{"compound": "InGaZnO4", "space_group": "P2/m", "system": "W on In's site next to Zn on Ga's site, Ga and Zn ordered in rows, charge 0, spin 1, on the In site with 6 O at a mean 2.19 Å, about Cs symmetry, nucleus: In with 6 O at 2.14 to 2.24 Å, 3.34 Å from the atom with the most spin, mean of 2 alike", "method": "r²SCAN on HSE06 geometries", "remark": "sensitive to the k-mesh", "¹¹⁵In nuclear quadrupole coupling constant [MHz]": 146, "Voronoi spin population of the atom [electrons]": 0.021}
{"compound": "beta-Ga2O3", "space_group": "C2/m", "system": "In on Ga's site next to Mg on Ga's site, charge 0, spin 1/2, on the Ga site with 6 O at a mean 2.00 Å and the Ga site with 6 O at a mean 2.00 Å, about C1 symmetry, nucleus: In with 6 O at 2.08 to 2.20 Å, part of the defect, 4.8 Å from the atom with the most spin", "method": "DD-PBE0 on HSE06 geometries", "¹¹⁵In nuclear quadrupole coupling constant [MHz]": 130, "Voronoi spin population of the atom [electrons]": 0.000}
{"compound": "bixbyite In2O3", "space_group": "Ia-3", "system": "Sn on In's site next to Zn on In's site, charge +1, spin 1/2, on the In site with 6 O at a mean 2.19 Å and the In site with 6 O at a mean 2.19 Å, about C1 symmetry, nucleus: In with 6 O at 2.12 to 2.29 Å, 4.79 Å from the atom with the most spin", "method": "PBEsol on HSE06 geometries", "remark": "a lower, rearranged state exists", "¹¹⁵In nuclear quadrupole coupling constant [MHz]": -106, "Voronoi spin population of the atom [electrons]": 0.002}
{"compound": "monoclinic HfO2", "space_group": "P21/c", "system": "In on Hf's site next to Ta on Hf's site, charge -1, spin 1/2, about C1 symmetry, nucleus: In with 7 O at 2.11 to 2.41 Å, part of the defect, 3.27 Å from the atom with the most spin", "method": "HSE06", "¹¹⁵In nuclear quadrupole coupling constant [MHz]": 78.7, "asymmetry of the EFG tensor": 0.52, "Voronoi spin population of the atom [electrons]": 0.006, "s-orbital spin population in the atom's PAW sphere [electrons]": 0.006, "site-projected net spin of p character (PAW sphere) [electrons]": 0.001}
{"compound": "wurtzite GaN", "space_group": "P63mc", "system": "In on Ga's site next to Li on Ga's site, charge -1, spin 1/2, about Cs symmetry, nucleus: In with 4 N at 2.08 to 2.13 Å, part of the defect, 5.05 Å from the atom with the most spin", "method": "HSE06", "¹¹⁵In nuclear quadrupole coupling constant [MHz]": -115, "asymmetry of the EFG tensor": 0.52, "Voronoi spin population of the atom [electrons]": 0.002, "site-projected net spin of p character (PAW sphere) [electrons]": 0.002, "Nd↑ − Nd↓ in the atom's PAW sphere [electrons]": 0.001}